| Crystal | System | Theory | Remark | Energy (enthalpy) relative to AbBcBbA BcCaCcB stacking [meV per unit cell] | Interlayer distance between facing atomic planes [angstrom] |
|---|---|---|---|---|---|
| parallel bilayer of MoSi2N4 in AbBcBbA AbBcBbA stacking | compressive normal stress of 4 GPa across the layers, letters run bottom to top, capital letters denote anions | optB86b-vdW | not checked against measurements | 137.42 | 3.130 |
| a parallel bilayer of WSi2N4 in AbBcBbA AbBcBbA stacking | under a vertical pressure of 4 GPa, sites lettered from the bottom, anions in capitals | optB86b-vdW | not checked against measurements | 139.61 | 3.137 |